O7Sc3Ta in C2221 by GGA-PBEsol -> calculated density 5.587 g/cm³, average nearest-neighbor distance 2.015 Å, lattice constant a 7.205 Å, unit-cell parameter b 9.991 Å, c-axis lattice parameter 7.065 Å, mean distance between the Sc site and its first-shell neighbors 2.195 Å
Ge2HfO8Sn in I-4, -0.8% strain applied along the [001] axis by GGA-PBEsol -> E_strained − E_unstrained 0.549 meV/atom, σ (uniaxial, tension positive) -1.857 GPa
Al2CoTi in P4/mmm by GGA-PBEsol -> N(E) within ~0.2 eV of EF 0.881 states/eV per atom, avg. Fermi velocity vF 3.021 10⁵ m/s
In4SSe3 in P3m1 by LDA (remark: without LO-TO splitting) -> highest optical phonon frequency at Γ 272 1/cm